the gas-phase reaction Mo2Cl8 → 2 MoCl4 was studied in CCSD(T)//PBE0-D3(BJ) (remark: not checked against measurements; a ground state's spin is unsure), where its dissociation enthalpy at 298 K equals 54.6 kJ/mol.
Within ωB97M-V//PBE0-D3(BJ), the gas-phase reaction [B(tBu)3]2 → 2 B(tBu)3 (remark: not checked against measurements; the dimer is a loose pair) is found to have a dissociation enthalpy at 298 K of 20.8 kJ/mol, a Gibbs energy of reaction at 298 K and 1 bar of -34 kJ/mol, a Gibbs energy of reaction at 500 K and 1 bar of -76 kJ/mol and a Gibbs energy of reaction at 700 K and 1 bar of -118 kJ/mol.
the gas-phase reaction [TaI5]2 → 2 TaI5 was studied in ωB97M(2)//PBE0-D3(BJ) (remark: not checked against measurements), where its dissociation enthalpy at 298 K equals 85.5 kJ/mol.
the gas-phase reaction Al2(CH3)6 → 2 Al(CH3)3 was studied in ωB97M-V//PBE0-D3(BJ) in PySCF (remark: not checked against measurements), where its dissociation enthalpy at 298 K equals 88.0 kJ/mol.
the gas-phase reaction Mo2I8 → 2 MoI4 was studied in ωB97M-V//PBE0-D3(BJ) (remark: not checked against measurements; a ground state's spin is unsure), where its dissociation enthalpy at 298 K equals 50.6 kJ/mol.
the gas-phase reaction [Mg(OiPr)2]2 → 2 Mg(OiPr)2 was studied in ωB97M-V//PBE0-D3(BJ) (remark: not checked against measurements), where its dissociation enthalpy at 298 K equals 292.6 kJ/mol, its Gibbs energy of reaction at 298 K and 1 bar equals 227 kJ/mol, its Gibbs energy of reaction at 500 K and 1 bar equals 181 kJ/mol and its Gibbs energy of reaction at 700 K and 1 bar equals 135 kJ/mol.
the gas-phase reaction [B(nPr)3]2 → 2 B(nPr)3 was studied in ωB97M-V//PBE0-D3(BJ) (remark: not checked against measurements; the dimer is a loose pair), where its dissociation enthalpy at 298 K equals 37.7 kJ/mol, its Gibbs energy of reaction at 298 K and 1 bar equals -18 kJ/mol, its Gibbs energy of reaction at 500 K and 1 bar equals -60 kJ/mol and its Gibbs energy of reaction at 700 K and 1 bar equals -102 kJ/mol.
Within CCSD(T)//PBE0-D3(BJ), the gas-phase reaction [ZnMe(NEtMe)]2 → 2 ZnMe(NEtMe) (remark: not checked against measurements) is found to have a dissociation enthalpy at 298 K of 151.8 kJ/mol.